Computed values

With DFT (r2SCAN), we obtain for the Zr–SiGe(001) interface an areal energy density of the interface of -2.12 J m⁻².
Calculations on ML phosphorene contacted by Ca₂N with r²SCAN+rVV10 with HSE06 band edges (remark: the sheet didn't stay whole; this method failed a lab check: a barrier's change between two contacts, against spectra) yield an n-type Schottky barrier of 0.338 eV and a p-type Schottky barrier of 1.18 eV.
Calculations on cubic CaSe(100) with a hexagonal LaSeF(101̄0) overlayer with r²SCAN+rVV10 with HSE06 band edges yield a VBM of the film relative to the substrate of -0.0829 eV and a CBM of the film relative to the substrate of -0.481 eV.
Calculations on a film of hexagonal TiB₂(101̄2) on rhombohedral NaTlO₂(101̄4) with r²SCAN+rVV10 with HSE06 band edges (remark: this method failed a lab check: a barrier's change between two metals on one substrate) yield an n-type Schottky barrier of -0.376 eV and a p-type Schottky barrier of 2.20 eV.
Calculations on the cubic LaNi₂(100)/trigonal CaSb₂O₆(101̄2) interface with r²SCAN+rVV10 (remark: this method failed a lab check: work of separation) yield an ideal work of separation (W_sep) of 3.49 J m⁻².
With DFT (r2SCAN), we obtain for the hexagonal Laves phase VBe₂ (112̄3) surface a surface energy of 3.02 J m⁻².
Calculations on a film of hexagonal NiSb(101̄1) on tetragonal CdSnP₂(100) with r²SCAN+rVV10 with HSE06 band edges (remark: this method failed a lab check: a barrier's change between two metals on one substrate) yield an n-type Schottky barrier of 0.421 eV and a p-type Schottky barrier of 0.778 eV.
Calculations on Fm-3m LiBr(100) on I4/mcm Ba3TiS5(001) with r²SCAN+rVV10 yield an ideal work of separation (W_sep) of 0.421 J m⁻², a minimum distance across the interface d_min of 2.24 Å and a potential step due to the interface dipole of 0.343 eV.